surface reaction N2H4(ads) → NH2NH(ads) + H(ads) on Cp-covered Mo(110) (2.3 Cp nm⁻²), 1.75 nm² cell; optB88-vdW//rev-vdW-DF2 (remark: the same calculation in rev-vdW-DF2 missed its lab check on clean surfaces' barriers; the barrier may be too high, as the path starts above the reactants' lowest state; any barrier to entering the layer is left out); energy of the activated complex relative to the reactant in the gas phase: -0.65 eV
the reaction Rh(acac)(CO)2* → Rh(acac)(CO)* + CO* on Rh(111) precovered with 10.2 O per nm², 1.57 nm² cell, acac: acetylacetonate; RPBE//rev-vdW-DF2 (remark: any barrier to entering the layer is left out; DFT didn't follow the whole path); energy of the activated complex relative to the reactant in the gas phase: 1.28 eV
bond scission of adsorbed AlHF2 that gives AlHF* and F* on iridium (111); RPBE//rev-vdW-DF2 (remark: the barrier may be too low, as DFT didn't follow the whole path; the barrier may be far too high, as the path may not begin at the reactant's lowest pose); energy of the activated complex relative to the reactant in the gas phase: 0.69 eV
reaction Ru(EtCp)2* → Ru(cyclo[C(CHCH3)CHCHCHCH])(EtCp)* + H* on Ru(0001) precovered with 5.0 H per nm², 1.59 nm² cell; rev-vdW-DF2 (remark: this method missed its lab check on clean surfaces' barriers; the search may have missed a lower arrangement of the layer; any barrier to entering the layer is left out); energy of the activated complex relative to the reactant in the gas phase: -0.95 eV
elementary step W(CH3)6* + * → W(CH3)5* + CH3* on tetragonal WSi2(112) with Si termination; RPBE//rev-vdW-DF2; energy of the activated complex relative to the reactant in the gas phase: 0.41 eV
reaction I2* → 2 I* on Ni-terminated δ-Ni2Si(100) (axes b < a < c); RPBE//rev-vdW-DF2 (remark: the saddle is mainly another motion than the bond's breaking; a reactant or product has no intact minimum); energy of the activated complex relative to the reactant in the gas phase: -0.90 eV
reaction O2* → 2 O* on Ru/Si-terminated CsCl-type RuSi(110) precovered with 13.4 O per nm², 0.97 nm² cell; r²SCAN+rVV10//rev-vdW-DF2 (remark: the same calculation in rev-vdW-DF2 missed its lab check on clean surfaces' barriers; the layer has a lower arrangement that the search missed; the surface itself rearranges; the layer rearranges into a higher form than its reference, and a lower one may exist; may include a further rebuilding of the surface; the path may rise further; any barrier to entering the layer is left out; only an estimate, as no saddle converged; the top lies below the separated reactants or products); energy of the activated complex relative to the reactant in the gas phase: -2.36 eV
I loss from SiI3N(C(CH3)(NCH3))(CH3)* to give SiI2N(C(CH3)(NCH3))(CH3)* + I* on the Co/Si-terminated (100) facet of CoSi; rev-vdW-DF2 (remark: this method missed its lab check; the saddle is mainly another motion than the bond's breaking); energy of the activated complex relative to the reactant in the gas phase: -1.95 eV
bond scission of adsorbed CH3C(O)CHO that gives CH3C(CH)O* and O* on copper (111); RPBE//rev-vdW-DF2; energy of the activated complex relative to the reactant in the gas phase: 1.55 eV
Al(CH3)2Cl(ads) → Al(CH3)Cl(ads) + CH3(ads) on θ-CuAl2(001) (Al termination, acetylacetonate precoverage 2.2 nm⁻²), 1.83 nm² cell, acac: acetylacetonate; rev-vdW-DF2 (remark: this method missed its lab check on clean surfaces' barriers; the layer has a lower arrangement that the search missed; the surface itself rearranges; any barrier to entering the layer is left out); energy of the activated complex relative to the reactant in the gas phase: -0.69 eV
splitting of Co(CO)4* into co-products Co(CO)3* and CO* on the (0001) face of cobalt; optB88-vdW//rev-vdW-DF2 (remark: the same calculation in rev-vdW-DF2 missed its lab check; it probably has a faster way to split; further bonds break past the saddle); energy of the activated complex relative to the reactant in the gas phase: -3.16 eV
dissociative splitting of Br2(ads) to 2 Br(ads) over Si-terminated TaSi2 (10-12); r²SCAN+rVV10//rev-vdW-DF2 (remark: the same calculation in rev-vdW-DF2 missed its lab check; the saddle is mainly another motion than the bond's breaking; a reactant or product has no intact minimum); energy of the activated complex relative to the reactant in the gas phase: -0.79 eV
C2H2* → 2 CH* on Si/Ti-terminated Ti5Si3(0001); RPBE//rev-vdW-DF2 (remark: the saddle has no imaginary mode on a rigid slab; its magnetic state may differ from rev-vdW-DF2's; the program warned about an electronic state; the barrier may be too low, as DFT didn't follow the whole path); energy of the activated complex relative to the reactant in the gas phase: -1.67 eV
SiH3OC(CH3)(CHC(CH3)(O))* → acac* + SiH3* on Co/Si-terminated CoSi2(110), acac: acetylacetonate; RPBE//rev-vdW-DF2 (remark: it probably has a faster way to split); energy of the activated complex relative to the reactant in the gas phase: 0.92 eV
decomposition of adsorbed Al(CH3CH(CH2)CH3)2Cl to adsorbed Al(CH3CH(CH2)CH3)2 and adsorbed Cl on IrAl(110) terminated by both Al and Ir; r²SCAN+rVV10//rev-vdW-DF2 (remark: the same calculation in rev-vdW-DF2 missed its lab check; the saddle has no imaginary mode on a rigid slab; the saddle is mainly another motion than the bond's breaking; the top lies below the separated reactants or products); energy of the activated complex relative to the reactant in the gas phase: -2.50 eV
SiF3N(CH3)2* -> SiF2N(CH3)2* + F* on RhSi(011) with the MnP structure, Si-terminated, in the b < a < c setting; RPBE//rev-vdW-DF2 (remark: the saddle is mainly another motion than the bond's breaking); energy of the activated complex relative to the reactant in the gas phase: 0.59 eV